| formula | space group | case | functional | ΔEf [eV] |
|---|---|---|---|---|
| Al6P5As | P-4m2 | neutral As-on-P antisite (site 3 of 3), 48-atom cell, from the pure elements | PET-OMAD-S (machine-learned potential) | 0.3 |